First-principles data

DFT (PBEsol) predicts that a sheet of HgGeTe2 (strained +2.4% along both in-plane axes) has an energy relative to the unstrained cell of 3.765 meV/atom and a mean in-plane stress, positive in tension of 0.746 N/m.
PET-MAD-S 1.6+D3(BJ) (machine-learned potential) gives BaMoS4 [I4_1/a, No. 88] ([001] axis strained by -3%, remaining dimensions unchanged) an energy relative to the unstrained cell of 4.409 meV/atom and a uniaxial stress, positive in tension of -1.774 GPa.
DFT (PBEsol) predicts that Pb3Cd2Se5 [C2/m, No. 12] (biaxially strained by +2% in the (001) plane, cell otherwise fixed) has an energy relative to the unstrained cell of 8.114 meV/atom and a mean in-plane stress, positive in tension of 2.511 GPa.
PET-OMAD-S (machine-learned potential) gives germanium antimonide (GeSb) [Fm-3m, No. 225] (+1% equibiaxial strain in (001)) an energy relative to the unstrained cell of 2.431 meV/atom and a mean in-plane stress, positive in tension of 1.641 GPa.
SevenNet-l3i5 (machine-learned potential) predicts that ordered In0.5Al0.5P0.5Sb0.5 [P3m1, No. 156] (-2.4% equibiaxial strain in (10-10)) has an energy relative to the unstrained cell of 8.416 meV/atom and a mean in-plane stress, positive in tension of -2.020 GPa.
DFT (PBEsol) predicts that a sheet of stannous selenide (SnSe) (strained +2% along both in-plane axes) has an energy relative to the unstrained cell of 6.835 meV/atom and a mean in-plane stress, positive in tension of 1.132 N/m.
CHGNet 0.3.0 (machine-learned potential) predicts that spinel mercury thiochromite (ε_[001] = +0.5%, uniaxial) has an energy relative to the unstrained cell of 0.056 meV/atom and a uniaxial stress, positive in tension of 0.238 GPa.
r2SCAN meta-GGA predicts that Ba2PbSnO6 [P4/mmm] (+1% biaxial strain in the (001) plane, other dimensions held) has an energy relative to the unstrained cell of 2.593 meV/atom and a mean in-plane stress, positive in tension of 3.147 GPa.